Formula & System & Functional & Remark & Initial-state O 1s binding energy relative to the average for oxygen in the defect-free film [eV] & Initial-state contribution to the O 1s binding energy shift, referenced to the same atom with no defect present [eV] \\
\hline
non-crystalline InGaZnO$_4$ formed by cooling at 3 kelvin per picosecond & O atom (bonded to 1 Ga and 3 Zn; 3.59 Å from the defect) at interstitial H (charge -1; as H on metal; nearest metals Ga at 1.6 Å, Zn at 2.0 Å, Ga at 2.7 Å, Ga at 2.8 Å and Zn at 3.0 Å) & r²SCAN & not checked against measurements; a learned potential made the glass; usually not the lowest form at this charge; without the cell's charged background, about 0.2 eV higher per unit of positive charge; with the core hole its sign may differ & 0.38 & 0.08 \\
amorphous In-Ga-Zn-O (In:Ga:Zn = 2:1:1) & O atom (bonded to 2 In, 1 Ga and 1 Zn; 3.95 Å from the defect) at an O vacancy holding two H (charge 0; as two H on metals; the missing O was bonded to 4 In; nearest metals In at 1.9 Å, In at 2.4 Å, In at 2.6 Å, In at 3.5 Å and In at 3.6 Å) & r²SCAN & not checked against measurements; a learned potential made the glass; includes a lasting rearrangement of the glass; with the core hole its sign may differ & 0.16 & -0.35 \\
amorphous In-Ga-Zn-O (In:Ga:Zn = 3:2:1) & O atom (bonded to 2 In, 1 Ga and 1 Zn; 3.90 Å from the defect) at an O vacancy (charge +2; the missing O was bonded to 3 In and 1 Ga; nearest metals In at 2.1 Å, In at 2.5 Å, In at 2.5 Å, Ga at 2.8 Å and Ga at 3.7 Å) & r²SCAN & not checked against measurements; a learned potential made the glass; without the cell's charged background, about 0.2 eV higher per unit of positive charge; with the core hole its sign may differ & 0.19 & -0.19 \\
amorphous In-Zn oxide (In:Zn = 5:1) & O atom (bonded to 3 In and 1 Zn; 3.53 Å from the defect) at an O vacancy holding two H (charge 0; as two H on metals; the missing O was bonded to 4 In and 1 Zn; nearest metals Zn at 1.7 Å, In at 2.4 Å, In at 2.6 Å, In at 2.7 Å and In at 2.7 Å) & r²SCAN & not checked against measurements; a learned potential made the glass; with the core hole its sign may differ & 0.44 & 0.11 \\
amorphous In-Ga-Zn-O (In:Ga:Zn = 1:3:2) & O atom (bonded to 1 In, 1 Ga and 2 Zn; 3.64 Å from the defect) at interstitial H (charge -1; as H on metal; nearest metals Zn at 1.6 Å, Ga at 1.8 Å, Zn at 2.8 Å, Zn at 2.9 Å and Ga at 2.9 Å) & r²SCAN & not checked against measurements; a learned potential made the glass; usually not the lowest form at this charge; without the cell's charged background, about 0.2 eV higher per unit of positive charge; with the core hole its sign may differ & 0.02 & 0.16 \\
amorphous In-Ga-Zn-O (In:Ga:Zn = 1:3:6) & O atom (bonded to 1 In, 1 Ga and 2 Zn; 2.89 Å from the defect) at an O vacancy (charge +2; the missing O was bonded to 1 Ga and 2 Zn; nearest metals Zn at 1.9 Å, Ga at 2.4 Å, Zn at 2.5 Å, Ga at 2.8 Å and Zn at 3.6 Å) & r²SCAN & not checked against measurements; a learned potential made the glass; without the cell's charged background, about 0.2 eV higher per unit of positive charge; with the core hole its sign may differ & 0.61 & 0.15 \\